Computed values

According to MACE-MPA-0 (machine-learned potential), Hf<sub>3</sub>ZrSi<sub>2</sub>Te<sub>2</sub> (space group P3m1, trigonal) has an elastic stiffness constant C<sub>44</sub> of 104.6 GPa, a polycrystalline Poisson's ratio ν (Hill average) of 0.199, a longitudinal acoustic velocity (polycrystalline average) of 4.599 km s⁻¹, a transverse elastic wave velocity in the polycrystal of 2.819 km s⁻¹ and a Debye temperature from elastic constants of 332.5 K.
According to EAM (force field), Ti2MoNi (space group P4/mmm) has an elastic stiffness constant C<sub>44</sub> of 87.55 GPa, a polycrystalline Poisson's ratio ν (Hill average) of 0.312, a longitudinal acoustic velocity (polycrystalline average) of 5.720 km s⁻¹, a transverse elastic wave velocity in the polycrystal of 2.990 km s⁻¹ and a Debye temperature from elastic constants of 399.5 K.